Simulation summary

Within PET-OMat-S (machine-learned potential), Ca₃FeNb₂O₉ in P-3m1, trigonal (remark: without LO-TO splitting) is found to have a highest phonon wavenumber at q = 0 (without LO–TO splitting) of 1053 cm-1.

FePd in Pm-3m, cubic (on the lattice of CoFe) was studied in optB86b-vdW (remark: without LO-TO splitting), where its highest phonon wavenumber at q = 0 (without LO–TO splitting) equals 274 cm-1.

Within PET-OMAD-S (machine-learned potential), Cu2TiS3 in Cc (remark: without LO-TO splitting) is found to have a highest phonon wavenumber at q = 0 (without LO–TO splitting) of 422 cm-1.

Within MACE-MPA-0 (machine-learned potential), Cu₂SiZr in P6₃/mmc, hexagonal (remark: without LO-TO splitting) is found to have a highest phonon wavenumber at q = 0 (without LO–TO splitting) of 307 cm-1.

S₃SeZr₂ in Fmm2, orthorhombic was studied in rVV10 (remark: without LO-TO splitting), where its highest phonon wavenumber at q = 0 (without LO–TO splitting) equals 296 cm-1.

Within HSE06+D3(BJ), C7H12Cl6N6O6 in C2 (remark: without LO-TO splitting) is found to have a highest phonon wavenumber at q = 0 (without LO–TO splitting) of 3837 cm-1.

Ga₂Lu₉Zn in Cmmm, orthorhombic was studied in SevenNet-0 (machine-learned potential) (remark: doubtful: it relaxed to a cell whose proportions differ from the given one's by over 8%; without LO-TO splitting), where its highest phonon wavenumber at q = 0 (without LO–TO splitting) equals 127 cm-1.

Within PBEsol, NbMo in Pm-3m (-2% uniaxial strain along [110]) (remark: without LO-TO splitting) is found to have a highest phonon wavenumber at q = 0 (without LO–TO splitting) of 264 cm-1.

Within PBEsol, MoIr5Si4 in P4/mmm (remark: without LO-TO splitting) is found to have a highest phonon wavenumber at q = 0 (without LO–TO splitting) of 450 cm-1.

Al₂BaO₆Sn in P4/mmm, tetragonal was studied in SevenNet-0 (machine-learned potential) (remark: without LO-TO splitting), where its highest phonon wavenumber at q = 0 (without LO–TO splitting) equals 775 cm-1.

Ag₃Pt₂ in R-3m, rhombohedral was studied in EAM (force field) (remark: without LO-TO splitting), where its highest phonon wavenumber at q = 0 (without LO–TO splitting) equals 179 cm-1.

Au₄Ca₅In in P4/mmm, tetragonal was studied in SevenNet-0 (machine-learned potential) (remark: without LO-TO splitting), where its highest phonon wavenumber at q = 0 (without LO–TO splitting) equals 166 cm-1.

Within PBEsol, InPS₂Se₂ in P1, triclinic (remark: without LO-TO splitting) is found to have a highest phonon wavenumber at q = 0 (without LO–TO splitting) of 520 cm-1.

AgBr₁₂Sb₂ in P-1, triclinic was studied in rVV10 (remark: without LO-TO splitting), where its highest phonon wavenumber at q = 0 (without LO–TO splitting) equals 198 cm-1.

Ge₂HfPd₄Si₂Zr₂ in Immm, orthorhombic was studied in PET-OMat-S (machine-learned potential) (remark: without LO-TO splitting), where its highest phonon wavenumber at q = 0 (without LO–TO splitting) equals 359 cm-1.

Fe₂NpSi₂ in I4/mmm, tetragonal (+4.5% biaxial strain in the (001) plane, other dimensions held) was studied in MACE-MPA-0 (machine-learned potential) (remark: without LO-TO splitting), where its highest phonon wavenumber at q = 0 (without LO–TO splitting) equals 330 cm-1.

Ag₂AlTi in P4/mmm, tetragonal (on the lattice of TiCu2Al) was studied in r2SCAN (remark: without LO-TO splitting), where its highest phonon wavenumber at q = 0 (without LO–TO splitting) equals 360 cm-1.

Within SevenNet-l3i5+D3(BJ) (machine-learned potential), C₂₂H₁₈Cl₂N₂Pd in P-1, triclinic (remark: without LO-TO splitting) is found to have a highest phonon wavenumber at q = 0 (without LO–TO splitting) of 3200 cm-1.

Within PBEsol, ZnZr₅ in P4/mmm, tetragonal (remark: without LO-TO splitting) is found to have a highest phonon wavenumber at q = 0 (without LO–TO splitting) of 193 cm-1.

Bi₃O₇Sn in C222₁, orthorhombic was studied in MACE-MPA-0 (machine-learned potential) (remark: without LO-TO splitting), where its highest phonon wavenumber at q = 0 (without LO–TO splitting) equals 641 cm-1.

Zr6C3N2 in C2/m was studied in MACE-MPA-0 (machine-learned potential) (remark: without LO-TO splitting), where its highest phonon wavenumber at q = 0 (without LO–TO splitting) equals 546 cm-1.

Li₄OS₅Sn₂ in Cm, monoclinic was studied in PBEsol (remark: without LO-TO splitting), where its highest phonon wavenumber at q = 0 (without LO–TO splitting) equals 454 cm-1.

CdCsKPb in Ama2, orthorhombic was studied in PET-OMat-S (machine-learned potential) (remark: without LO-TO splitting), where its highest phonon wavenumber at q = 0 (without LO–TO splitting) equals 146 cm-1.

AlNi₈ in I4/mmm, tetragonal was studied in EAM (force field) (remark: without LO-TO splitting), where its highest phonon wavenumber at q = 0 (without LO–TO splitting) equals 327 cm-1.

Within r2SCAN, Sr2GaP2O8F2 in P21/c (+1.5% biaxial strain in the (001) plane, other dimensions held) (remark: without LO-TO splitting) is found to have a highest phonon wavenumber at q = 0 (without LO–TO splitting) of 1057 cm-1.

Within MACE-MPA-0 (machine-learned potential), Nb₂TaTi₄W₂ in C2/m, monoclinic (remark: without LO-TO splitting) is found to have a highest phonon wavenumber at q = 0 (without LO–TO splitting) of 226 cm-1.

Within PBEsol, BaZnInGa2 in Imm2 (remark: without LO-TO splitting) is found to have a highest phonon wavenumber at q = 0 (without LO–TO splitting) of 191 cm-1.

AuCuPd₂Zn in Cmcm, orthorhombic was studied in PBEsol (remark: without LO-TO splitting), where its highest phonon wavenumber at q = 0 (without LO–TO splitting) equals 233 cm-1.

AlCCuFe₂ in P4/mmm, tetragonal was studied in r2SCAN (remark: doubtful; without LO-TO splitting), where its highest phonon wavenumber at q = 0 (without LO–TO splitting) equals 693 cm-1.

Hf₂O₆PbSr in P4/mmm, tetragonal was studied in SevenNet-0 (machine-learned potential) (remark: without LO-TO splitting), where its highest phonon wavenumber at q = 0 (without LO–TO splitting) equals 760 cm-1.

CoMn₂Ni₂Pt in P4mm, tetragonal was studied in LDA (remark: without LO-TO splitting), where its highest phonon wavenumber at q = 0 (without LO–TO splitting) equals 282 cm-1.

Within rVV10, C₁₀F₄N₄S₄ in P2₁/c, monoclinic (on the lattice of C10H4N4S4) (remark: without LO-TO splitting) is found to have a highest phonon wavenumber at q = 0 (without LO–TO splitting) of 1551 cm-1.